A freestanding sheet of CdI2-type FeBr2 in P-3m1, trigonal (3 layers) was studied in rev-vdW-DF2, where its work function equals 5.42 eV.

The (110) face of NiCoSi2 in Pmm2, orthorhombic (6.6 Å film) was studied in PBE, where its mean distance to the nearest neighbour equals 2.312 Å, its distance between the film's outermost nuclei equals 4.444 Å and its shortest distance between two atoms equals 2.231 Å.

Within revTPSS, a sheet of 2H-WSSe in P63mc (2 layers) (remark: doubtful) is found to have an electron affinity of 3.36 eV.

Pd2SeS3 in Pc was studied in r2SCAN (remark: doubtful: it includes the strain energy of another functional's geometry), where its energy of formation equals -0.33 eV/atom.